Simulation summary

Q: What does rev-vdW-DF2 give for (SCl3)(ICl4) (P21/c, no. 14)?
A: The net magnetic moment is 0.00 μB/atom.